First-principles data

With HISS, we obtain for an O vacancy near the interface of Al2SiO5 on GaN(0001) (2.6 Å into the amorphous Al2SiO5 from interface 1, the Ga face, (0001), of GaN against Al2SiO5, at a site bonded to 2 Si) (remark: one site in one model; a metastable level in HSE06; a nearby site is lower; a lower state of another sort isn't counted; not converged with the cell's size; the same calculation in HSE06 missed its lab check) a +1/0 CTL relative to the GaN VBM of 2.74 eV.